Computed values

Li2Ti2O5 (space group Ccc2) by r²SCAN (remark: without LO-TO splitting) -> ω_max(Γ) 931 cm-1
TlPaO4 (space group R-3m) by r²SCAN (remark: without LO-TO splitting) -> ω_max(Γ) 538 cm-1